## InGaZnO4 (R3m) with Y on 25% of the Ga sites (3.1×10²¹ cm⁻³), crystal with Ga and Zn in separate layers, periodic array of neutral dopants, at the undoped r2SCAN lattice, no spin-orbit coupling
DFT (r2SCAN) results
remark: not checked against measurements
number of mobile carriers per dopant in the bands of the host: 0.00